AMSET without the carriers' screening of phonons (r2SCAN's bands fitted to HSE06's, with spin-orbit coupling) run on Ba3CeS7 in Imm2 finished: POP share of the total electron scattering rate at 300 K (pure crystal) = 91 %, AMSET peak σS² along the most favourable axis divided by σS² along the least favourable axis at equal n-type doping and 300 K = 9.9, maximum n-type power factor along the best axis at 300 K (AMSET) = 1.7 μW/(cm K²), electrical conductivity at an electron concentration of 10¹⁹ cm⁻³ and 300 K (AMSET) = 1 S/cm, AMSET carrier mobility at an n-type doping level of 10¹⁹ cm⁻³ and T = 300 K = 0.0 cm2/V·s
AMSET without the carriers' screening of phonons (r2SCAN's bands fitted to HSE06's, with spin-orbit coupling) run on Ba2YGaTe5 in Cmc2_1 finished: POP share of the total electron scattering rate at 300 K (pure crystal) = 97 %, AMSET peak σS² along the most favourable axis divided by σS² along the least favourable axis at equal n-type doping and 300 K = 1000, maximum n-type power factor along the best axis at 300 K (AMSET) = 6.7 μW/(cm K²), electrical conductivity at an electron concentration of 10¹⁹ cm⁻³ and 300 K (AMSET) = 84 S/cm, AMSET carrier mobility at an n-type doping level of 10¹⁹ cm⁻³ and T = 300 K = 53 cm2/V·s
AMSET without the carriers' screening of phonons (r2SCAN's bands fitted to HSE06's, with spin-orbit coupling) run on OsSbTe in P21/c finished: POP share of the total electron scattering rate at 300 K (pure crystal) = 83 %, AMSET peak σS² along the most favourable axis divided by σS² along the least favourable axis at equal n-type doping and 300 K = 2.0, maximum n-type power factor along the best axis at 300 K (AMSET) = 8.5 μW/(cm K²), electrical conductivity at an electron concentration of 10¹⁹ cm⁻³ and 300 K (AMSET) = 28 S/cm, AMSET carrier mobility at an n-type doping level of 10¹⁹ cm⁻³ and T = 300 K = 17 cm2/V·s
AMSET without the carriers' screening of phonons (r2SCAN's bands fitted to HSE06's, with spin-orbit coupling) run on BiInTe in Pnma finished: POP share of the total electron scattering rate at 300 K (pure crystal) = 91 %, AMSET peak σS² along the most favourable axis divided by σS² along the least favourable axis at equal n-type doping and 300 K = 8.2, maximum n-type power factor along the best axis at 300 K (AMSET) = 26.6 μW/(cm K²), electrical conductivity at an electron concentration of 10¹⁹ cm⁻³ and 300 K (AMSET) = 439 S/cm, AMSET carrier mobility at an n-type doping level of 10¹⁹ cm⁻³ and T = 300 K = 274 cm2/V·s
AMSET without the carriers' screening of phonons (r2SCAN's bands fitted to HSE06's, with spin-orbit coupling) run on AgGa2AsSe2 in I-4m2 finished: POP share of the total electron scattering rate at 300 K (pure crystal) = 97 %, AMSET peak σS² along the most favourable axis divided by σS² along the least favourable axis at equal n-type doping and 300 K = 1.4, maximum n-type power factor along the best axis at 300 K (AMSET) = 5.6 μW/(cm K²), electrical conductivity at an electron concentration of 10¹⁹ cm⁻³ and 300 K (AMSET) = 766 S/cm, AMSET carrier mobility at an n-type doping level of 10¹⁹ cm⁻³ and T = 300 K = 478 cm2/V·s
AMSET without the carriers' screening of phonons (r2SCAN's bands fitted to HSE06's, with spin-orbit coupling) run on chalcopyrite MgGeAs2 finished: POP share of the total electron scattering rate at 300 K (pure crystal) = 93 %, AMSET peak σS² along the most favourable axis divided by σS² along the least favourable axis at equal n-type doping and 300 K = 1.2, maximum n-type power factor along the best axis at 300 K (AMSET) = 8.3 μW/(cm K²), electrical conductivity at an electron concentration of 10¹⁹ cm⁻³ and 300 K (AMSET) = 861 S/cm, AMSET carrier mobility at an n-type doping level of 10¹⁹ cm⁻³ and T = 300 K = 537 cm2/V·s
AMSET without the carriers' screening of phonons (r2SCAN's bands fitted to HSE06's, with spin-orbit coupling) run on S4N2 in P4_2nm finished: POP share of the total electron scattering rate at 300 K (pure crystal) = 78 %, AMSET peak σS² along the most favourable axis divided by σS² along the least favourable axis at equal n-type doping and 300 K = 2.8, maximum n-type power factor along the best axis at 300 K (AMSET) = 3.8 μW/(cm K²), electrical conductivity at an electron concentration of 10¹⁹ cm⁻³ and 300 K (AMSET) = 10 S/cm, AMSET carrier mobility at an n-type doping level of 10¹⁹ cm⁻³ and T = 300 K = 6 cm2/V·s
AMSET without the carriers' screening of phonons (r2SCAN's bands fitted to HSE06's, with spin-orbit coupling) run on In4Sb2S9 in P-3c1 finished: POP share of the total electron scattering rate at 300 K (pure crystal) = 97 %, AMSET peak σS² along the most favourable axis divided by σS² along the least favourable axis at equal n-type doping and 300 K = 1.5, maximum n-type power factor along the best axis at 300 K (AMSET) = 14.5 μW/(cm K²), electrical conductivity at an electron concentration of 10¹⁹ cm⁻³ and 300 K (AMSET) = 59 S/cm, AMSET carrier mobility at an n-type doping level of 10¹⁹ cm⁻³ and T = 300 K = 37 cm2/V·s